Computed values

| formula | symmetry | system | method | remark | result |
|---|---|---|---|---|---|
| corundum (alumina) | - | Hf–Zn defect pair (Hf_Al–Zn_Al), charge +1, spin 1/2, about C1 symmetry, nucleus: O with 3 Al at 1.88 to 1.99 Å and 1 Zn at 1.95 Å, with the most spin | HSE06 | HSE06, which gave the structure, may spread the hole too far | ¹⁷O isotropic hyperfine coupling constant -30.4 MHz; A_dip(¹⁷O) (A∥ = A_iso + 2A_dip) -65.7 MHz; CQ(¹⁷O) -8.47 MHz; asymmetry parameter η 0.34; spin-up minus spin-down electron count in the atom's Voronoi cell 0.395 electrons; s contribution to the site's PAW-sphere spin magnetisation 0.007 electrons |
| monoclinic hafnium oxide | - | W–O defect pair (W_Hf–O_i), charge -1, spin 1/2, about C1 symmetry, nucleus: O with 3 Hf at 2.17 to 2.27 Å and 1 W at 2.25 Å, 2.25 Å from the atom with the most spin | DD-PBE0 on HSE06 geometries | - | ¹⁷O isotropic hyperfine coupling constant -1.68 MHz; A_dip(¹⁷O) (A∥ = A_iso + 2A_dip) -2.87 MHz; CQ(¹⁷O) -2.16 MHz; spin-up minus spin-down electron count in the atom's Voronoi cell 0.024 electrons |
| monoclinic zirconia | - | substitutional Ba on the Zr site, charge -1, spin 1/2, about C1 symmetry, nucleus: O with 1 O at 2.05 Å and 4 Zr at 2.14 to 2.74 Å, with the most spin | PBEsol on HSE06 geometries | this charge is never the stable one | ¹⁷O isotropic hyperfine coupling constant -62.9 MHz; A_dip(¹⁷O) (A∥ = A_iso + 2A_dip) -73.8 MHz; CQ(¹⁷O) -6.29 MHz; spin-up minus spin-down electron count in the atom's Voronoi cell 0.467 electrons |
| HfZrO4 (HZO) | No. 7 | F–La defect pair (F_O–La_Hf), polar orthorhombic phase, Hf and Zr in alternate (001) planes, charge -1, spin 1/2, on the O site with 1 Hf and 2 Zr at a mean 2.11 Å, about C1 symmetry, nucleus: O with 2 Zr at 2.06 to 2.23 Å, 1 Hf at 2.15 Å and 1 La at 2.82 Å, 2.23 Å from the atom with the most spin | r2SCAN on HSE06 geometries | in a test radical the isotropic part was over 25% off the all-electron value | ¹⁷O isotropic hyperfine coupling constant -8.85 MHz; A_dip(¹⁷O) (A∥ = A_iso + 2A_dip) -4.60 MHz |
| monoclinic gallium oxide | - | Mg–Mg defect pair (Mg_Ga–Mg_Ga), charge +1, spin 3/2, on the Ga site with 6 O at a mean 2.00 Å and the Ga site with 6 O at a mean 2.00 Å, about C1 symmetry, nucleus: O with 2 Ga at 1.91 to 2.12 Å and 1 Mg at 2.15 Å, with the most spin | DD-PBE0 on HSE06 geometries | - | ¹⁷O isotropic hyperfine coupling constant -17.7 MHz; A_dip(¹⁷O) (A∥ = A_iso + 2A_dip) -43.8 MHz; CQ(¹⁷O) -14.5 MHz; spin-up minus spin-down electron count in the atom's Voronoi cell 0.894 electrons |
| rutile germanium dioxide | - | As–As defect pair (As_Ge–As_Ge), charge +1, spin 1/2, about C2v symmetry, nucleus: O with 3 Ge at 1.87 to 1.90 Å, 4.34 Å from the atom with the most spin, mean of 2 alike | r2SCAN on HSE06 geometries | this charge is never the stable one; in a test radical the isotropic part was over 25% off the all-electron value | ¹⁷O isotropic hyperfine coupling constant -20.6 MHz; A_dip(¹⁷O) (A∥ = A_iso + 2A_dip) -1.33 MHz |